Crystal & Symmetry & System & Method & Theoretical band-gap energy [eV] & experimental value \\
\hline
Cu4P3S4 & P-1 & on the lattice of Cu4P3Se4 & r2SCAN & 1.28 & - \\
hexagonal Ge1 N2 Ti3 & P63/mmc & -1.5% (11-20) biaxial strain & r2SCAN & 0.00 & - \\
cubic La1 Pt3 & Pm-3m & - & AM05 & 0.00 & - \\
rhombohedral Al2 Ba1 Bi2 O7 & R32 & uniaxially strained by -1% along [0001] & PBEsol & 3.28 & - \\
14H-SiC & P3m1 & - & GFN1-xTB (tight binding) & 2.19 & SiC (phase not stated): band gap 2.99 eV (indirect) \\
rhombohedral Co1 Ni1 Ru5 & R3m & - & PBEsol & 0.00 & - \\
monoclinic Nb2 Pd1 Se6 & C2/m & -0.75% (100) biaxial strain & vdW-DF-cx & 0.00 & - \\
rhombohedral Ag6 P1 Sb1 Te6 & R3m & - & PBE0@PBE & 1.61 & - \\